* tetragonal ZrO2: WC theoretical minimum direct band gap 4.096 eV; vs observed: ZrO2 (tetragonal, P42/nmc): smallest direct gap 5.87 eV (film, nanostructure, 5 nm layers in Al2O3 nanolaminate, Al2O3 absorption subtracted, optical transmission and reflection)
* Cd6 S7 Zn1 (R3m): B3LYP+SOC theoretical minimum direct band gap 2.401 eV
* InGa3PSb3 (Pmm2): GW (G0W0 from HSE06) theoretical minimum direct band gap 0.718 eV
* Al1 B1 N2 (P-4m2), at 10 GPa: HSE06 theoretical minimum direct band gap 4.481 eV